Calculated properties

the gas-phase abstraction Nb(CH3O)5 + OH → Nb(CH3O)4(HCHO) + H2O was studied in ωB97M-V//ωB97X-D3(BJ) (remark: this method missed its lab check on activation energies), where its activation enthalpy at 298 K (from separated reactants, doublet path) equals -72.7 kJ/mol. the ligand-exchange pathway from Ti(CH3)Cl3 + AlCl3 to TiCl4 + Al(CH3)Cl2 in the gas phase was studied in CCSD(T)//ωB97X-D3(BJ) (remark: not checked against measurements; its basis overbinds saddles with such heavy atoms, so the barrier is probably too low), where its activation enthalpy at 298 K (from separated reactants, singlet path) equals 2.2 kJ/mol. the protonolysis reaction Ti(NH2)2Cl2(g) + NH3(g) → Ti(NH2)3Cl(g) + HCl(g) was studied in PBE0-D3(BJ)//ωB97X-D3(BJ) (remark: the same calculation in ωB97M-V missed its lab check on activation energies; the saddle lies below the separated products), where its activation enthalpy at 298 K (from separated reactants, singlet path) equals 47.1 kJ/mol. gas-phase Sb(N(CH3)2)3 + N2H4 → Sb(N(CH3)2)2(NH2NH) + HN(CH3)2 was studied in ωB97M-V//ωB97X-D3(BJ) (remark: this method missed its lab check on activation energies; part of the path wasn't followed, so the barrier may be higher), where its activation enthalpy at 298 K (from separated reactants, singlet path) equals 61.6 kJ/mol. the gas-phase reaction CH2CCHNH2 → CHCCHNH + H2 was studied in ωB97M-V//PBE0-D3(BJ) (remark: this method missed its lab check on main-group barriers), where its activation enthalpy at 298 K (one step) equals 303.9 kJ/mol. the gas-phase proton-transfer ligand exchange between MoO2Br2 and CH3C(O)OH forming MoO2(CH3C(O)O)Br + HBr was studied in PBE0-D3(BJ)//ωB97X-D3(BJ) (remark: the same calculation in ωB97M-V missed its lab check on activation energies), where its activation enthalpy at 298 K (from separated reactants, singlet path) equals 28.6 kJ/mol. Within CCSD(T)//ωB97X-D3(BJ), the gas-phase ligand exchange SnHCl3 + BH3 → SnH2Cl2 + BH2Cl (remark: not checked against measurements; its basis overbinds saddles with such heavy atoms, so the barrier is probably too low) is found to have an activation enthalpy at 298 K (from separated reactants, singlet path) of 2.6 kJ/mol. the protonolysis reaction TaH2(CH3)Cl2(g) + H2(g) → TaH3Cl2(g) + CH4(g) was studied in CCSD(T)//ωB97X-D3(BJ) (remark: the same calculation in ωB97M-V missed its lab check on activation energies; its basis overbinds saddles with such heavy atoms, so the barrier is probably too low), where its activation enthalpy at 298 K (from separated reactants, singlet path) equals 64.5 kJ/mol. Within r2SCAN-D4//ωB97X-D3(BJ), the silyl-transfer reaction SnCl2 + Si2Cl6 → Sn(SiCl3)Cl + SiCl4 in the gas phase (remark: not checked against measurements) is found to have an activation enthalpy at 298 K (from separated reactants, singlet path) of 124.1 kJ/mol. the gas-phase abstraction Rh(EtCp)(cod) + CH3 → Rh(cyclo[CH2CH2CHCHCH2CHCHCH])(EtCp) + CH4 (cod: 1,5-cyclooctadiene) was studied in r2SCAN-D4//ωB97X-D3(BJ) (remark: the same calculation in ωB97M-V missed its lab check on activation energies), where its activation enthalpy at 298 K (from separated reactants, doublet path) equals 14.9 kJ/mol. the gas-phase abstraction Ta(CH3)3Cl2 + OH → Ta(CH2)(CH3)2Cl2 + H2O was studied in ωB97M-V//ωB97X-D3(BJ) (remark: this method missed its lab check on activation energies), where its activation enthalpy at 298 K (from separated reactants, doublet path) equals -34.6 kJ/mol. Within ωB97M-V//ωB97X-D3(BJ), the gas-phase abstraction Sc(acac)3 + OH → Sc(CH3C(O)CHC(CH2)O)(acac)2 + H2O (acac: acetylacetonate) (remark: this method missed its lab check on activation energies) is found to have an activation enthalpy at 298 K (from separated reactants, doublet path) of -14.6 kJ/mol.